First-principles data

We ran PBE0-D3(BJ) on the gas-phase reaction LaCp3 → LaCp2 + Cp and found that its shortest La-C bond to the ligand that leaves, measured in the reactant before dissociation is 2.808 Å, its maximum La-C distance to the leaving ligand in the reactant is 2.832 Å, its Wiberg-Mayer bond order to the leaving group (total) is 1.06, its Bader charge of the leaving ligand in the reactant is -0.63 e and its electronic dissociation energy to unrelaxed fragments is 442 kJ/mol.